HZO (Pc), substitutional aluminum on the zirconium site paired with substitutional nitrogen on the oxygen site, polar orthorhombic phase, Hf and Zr in alternate (001) planes, charge +1, spin 1/2, on the O site with 1 Hf and 2 Zr at a mean 2.11 Å, about C1 symmetry, nucleus: Hf with 7 O at 2.05 to 2.27 Å, 3.06 Å from the atom with the most spin / HSE06 (remark: the isotropic part lacks core polarization) / isotropic hyperfine coupling constant of ¹⁷⁷Hf: 27.7 MHz / ¹⁷⁷Hf dipolar HFC A$_{dip}$ (A∥ = A$_{iso}$ + 2A_dip): 2.27 MHz